DFT results

Na3VP2O8 (space group C2/c) | PBE+U | formation enthalpy -2.66 eV per atom
HfNbVWO8 (space group Pmmm) | DFT-PBEsol | formation enthalpy -2.53 eV per atom
CsTlI2 (space group P4/mmm) | MACE-MPA-0 (machine-learned potential) | formation enthalpy -1.19 eV per atom
L12 Pt3Ag (space group Pm-3m) | SCAN (remark: doubtful: it includes the strain energy of another functional's geometry) | formation enthalpy 0.00 eV per atom